Simulation summary

When a manganese-for-titanium substitution (next to 4 Pd and 4 Ti) in PdTi2Zn [F-43m, cubic] (1 in every 16 substituted) is calculated with SOGGA (remark: doubtful: it includes the strain energy of another functional's geometry), the substitution energy is 0.6 eV.
When a mercury-for-zinc substitution (site 2 of 2) in Pd5Zn4Zr [P4/mmm, tetragonal] (1 in every 16 substituted) is calculated with r2SCAN, the substitution energy is 1.2 eV.
When In substituting for Au (next to 6 Al and 4 Au) in Au3Al2 [Pnma] (1 in 24) is calculated with MACE-MPA-0 (machine-learned potential), the substitution energy is 1.3 eV.
We ran HSE06 on an antimony-for-selenium substitution in Al2MgSe4 [I-4, tetragonal] (1 in every 20 substituted) (remark: doubtful: it includes the strain energy of another functional's geometry) and found that its substitution energy is 2.7 eV.
When N substituting for O (next to 2 Bi and 1 In) in InBiO4 [Cmmm] (1 in 16) is calculated with PBEsol, the substitution energy is 4.3 eV.
We ran r2SCAN+rVV10 on a bismuth-for-silver substitution in α′-Ag3In [Pm-3m, cubic] (1 in every 24 substituted) (remark: doubtful) and found that its substitution energy is 0.9 eV.
We ran r2SCAN on an aluminum-for-silicon substitution (site 2 of 2) in CaSi3 [I4/mmm, tetragonal] (1 in every 48 substituted) and found that its substitution energy is 0.0 eV.
We ran r2SCAN on Ir substituting for Ti in cubic SrTiO3 [Pm-3m] (1 in 8) (remark: doubtful) and found that its substitution energy is 8.1 eV.